Simulation summary

Q: What does r²SCAN give for the Ni-doped Σ9 (221)[1-10] symmetric tilt grain boundary in fcc Cu (1.3 solute atoms per nm²) (remark: this method missed its lab check; the solute's site lies off the boundary plane)?
A: The segregation energy from its most stable site in bulk Cu (negative if bound) (most stable site) is 0.00 eV.